Calculated properties

[DFT-LDA] cubic Al4MgY (F-43m, #216): density of states within about 0.2 eV of the Fermi energy = 0.718 states/eV per atom
[HSE] orthorhombic PdGeS (Pca21, #29), +1.5% equibiaxial strain in (010): computed min. direct gap = 0.817 eV, median energy of optical excitations = 2.870 eV, strain energy per atom = 6.163 meV atom⁻¹, average of the two in-plane principal stresses (tension taken as positive) = 3.837 GPa